DFT results

Within r²SCAN+rVV10, W(CO)6 adsorbed on fluorinated monoclinic ZrO2(-111), with 18.0 F per nm² (coverage 0.75 per nm², intact) (remark: the surface is metastable, as it has a lower form; a bond of the surface opens) is found to have a closest bonding distance of adsorbate O to surface Zr of 2.48 Å, a largest change in W-C bond length on adsorption of -0.054 Å and a largest change in C-O bond length on adsorption of 0.021 Å.